{"formula": "In2Ga2P3As(11-20) slab", "sg": "R3m, No. 160", "case": "film 8.2 angstroms in thickness", "xc": "PBE", "computed band gap [eV]": 1.31}
{"formula": "MgCd2Se3", "sg": "P3m1, No. 156", "xc": "PBEsol", "computed widest gap near the Fermi level [eV]": 0.812, "computed gap between filled and empty levels [eV]": 0.812}
{"formula": "Ga3As2Sb(010) slab", "sg": "Imm2, No. 44", "case": "film 12.5 angstroms in thickness", "xc": "PBE", "computed band gap [eV]": 0.57}
{"formula": "Cs2PbSnCl6", "sg": "Fm-3m, No. 225", "xc": "PET-MAD-S 1.6 (machine-learned potential)", "formation energy [eV per atom]": -1.72}
{"formula": "MgVPBr", "sg": "P4/mmm, No. 123", "case": "neutral vacancy on the P sublattice, calculated in a cell of 32 atoms", "xc": "PW91", "remark": "doubtful", "density of states within about 0.4 eV of the Fermi level [states/eV per atom]": 0.601}
{"formula": "Fe", "case": "film, in (001) orientation,, ca. 8 Å thick", "xc": "PBE", "remark": "doubtful", "density of states within about 0.2 eV of the Fermi level [states/eV per atom]": 2.322}
{"formula": "NbMn", "sg": "R-3m", "case": "(10-10) surface, 4.3 Å film", "xc": "PBE", "remark": "doubtful", "mean distance to the nearest neighbour [Å]": 2.370, "distance between the film's outermost nuclei [Å]": 3.920, "shortest distance between two atoms [Å]": 2.306}
{"formula": "pyrite-type NiS2", "case": "neutral vacancy on the Ni sublattice, calculated in a cell of 24 atoms", "xc": "PBEsol", "density of states within about 0.4 eV of the Fermi level [states/eV per atom]": 0.671}
{"formula": "NbRuAl2", "sg": "I-4m2", "case": "Zr substituting for Nb, 12.5% Zr", "xc": "PBEsol", "density of states within about 0.4 eV of the Fermi level [states/eV per atom]": 0.467}
{"formula": "ordered Sc0.6In0.4N", "sg": "C2/m, No. 12", "case": "Pb substituting for In, 1 in every 6 substituted", "xc": "WC", "remark": "doubtful: it includes the strain energy of another functional's geometry", "substitution energy [eV]": 2.44}
{"formula": "Zr3Si(110) slab", "sg": "P4_2/n, No. 86", "case": "film 7.7 angstroms in thickness", "xc": "r2SCAN+D3(BJ)", "work function [eV]": 3.36}
{"formula": "FeCo2Pt(010) slab", "sg": "C2/m, No. 12", "case": "film 3.9 angstroms in thickness", "xc": "LDA", "mean distance to the nearest neighbour [Å]": 2.351, "distance between the film's outermost nuclei [Å]": 2.651, "shortest distance between two atoms [Å]": 2.219}
{"formula": "TiGeSi", "sg": "Fdd2", "case": "(010) surface, 8.6 Å film", "xc": "PET-MAD-S 1.6 (machine-learned potential)", "surface energy [J/m²]": 1.73}
{"formula": "4H-SnS2", "case": "freestanding sheet, 3 ML", "observed": "bulk SnS2 (CdI2 type, P-3m1): smallest direct gap = 2.88 eV (single crystal, forbidden direct transitions, optical absorption)", "xc": "HSE06", "computed smallest direct gap [eV]": 2.442}
{"formula": "La3YGe2I4", "sg": "Pm, No. 6", "xc": "PBE+D3(BJ)", "shear modulus (Hill average) [GPa]": 14.39, "Young's modulus (Hill average) [GPa]": 36.19, "highest zone-centre vibration of the computed cell [cm⁻¹]": 187.5, "energy of mixing from La2GeI2 and Y2GeI2 in the R-3m structure [meV/atom]": 5.731, "Poisson's ratio (Hill average)": 0.257}
{"formula": "KZn2Ga2(100) slab", "sg": "P4/nmm, No. 129", "case": "film 6.7 angstroms in thickness", "xc": "LDA", "density of states within about 0.2 eV of the Fermi level [states/eV per atom]": 0.430}